Computed values

compound, symmetry, system, functional, electron affinity [eV], measured
Li2GaAlO4, C2/m, "(010) surface, 7.1 Å film", DFT (PBEsol), 3.13, -
(0001) corundum-type Ga2O3 surface, -, slab thickness = 9.1 Å, HSE06@PBE, 3.90, Ga2O3 (C2/m): electron affinity = 4 eV (approximate)
(1 0 0) MgO surface, P42/mnm, slab thickness = 8.3 Å, AM05, 2.06, MgO (Fm-3m): electron affinity = 1 eV
(11-20) BGaSb2 surface, R3m, slab thickness = 8.0 Å, DFT (PBEsol), 4.39, -